Computed values

When CdZn₂STeSe in No. 5 is calculated with DFT (PBEsol), the volume is 24.8 Å^3/atom.
When HfSi in Cmcm is calculated with HSE06 hybrid DFT, the N(E) within ~0.2 eV of EF is 0.208 states/eV per atom.
When PdPt₂Bi₂ in No. 166 (+1% (0001) biaxial strain) is calculated with r2SCAN+SOC, the N(E) within ~0.2 eV of EF is 0.456 states/eV per atom, the energy relative to the unstrained structure is 2.087 meV atom⁻¹ and the mean in-plane stress (negative in compression) is 1.538 GPa.
When ordered MnRu₂Al₁.₅In₁.₅ in No. 139 is calculated with HISS, the calculated energy gap is 0.00 eV.
When Y₂FeZnC in No. 123 is calculated with HSE12s (remark: without LO-TO splitting), the highest-frequency Γ mode without LO–TO splitting is 698 cm⁻¹.
When gamma-nitrogen (N) is calculated with r2SCAN+D3(BJ), the ΔE (vs. Immm phase) is -2.45 meV atom⁻¹.
When Hf₂CuPd in No. 225 is calculated with DFT-LDA, the formation energy from the elements is -0.37 eV atom⁻¹.
We ran r2SCAN meta-GGA on MoSnO₄ in No. 198 (+1.5% (001) biaxial strain) and found that its volume is 16.8 Å^3/atom.